Computed values

lanthanum-doped rocksalt Zn₀.₆₇Mg₀.₃₃O, dopant site fraction 4.17%, compensating cation-vacancy site fraction 2.08%, zero pressure, one Zn₂₉Mg₁₆La₂O₄₈ SQS by LDA (remark: the same calculation in r2SCAN+rVV10 missed its lab check) => energy relative to the wurtzite phase 58.1 meV per formula unit
an O vacancy in amorphous In-Al-Zn oxide (In:Al:Zn = 3:1:2), mean over sites, Fermi level at the conduction band minimum, against ½O2 by r2SCAN (remark: a learned potential made the glass; not checked against measurements; some of its traps are shallow in r2SCAN, and may ionise in a larger cell) => formation energy of the defect in the 0 charge state 3.83 eV
Al(111) (clean surface), ordered monolayer of the phosphonic acid C6H7O3P (R-PO(OH)2 → RPO3H* + ½ H2, R = phenyl), grafting density 3.63 molecules/nm², 1 per simulation cell by rev-vdW-DF2 (remark: not checked against measurements) => substrate workfunction (WF) before SAM deposition 4.25 eV
cubic Ir in #225, decohesion at a (100) layer of interstitial hydrogen atoms, 27.08 H atoms/nm² (2 per primitive in-plane cell), charge-neutral supercell, cleaved between atomic layers 1.92 Å apart by r2SCAN (remark: the guests by themselves already part the crystal) => normal traction Tn at rigid opening δ = 2.2 Å 0.11 GPa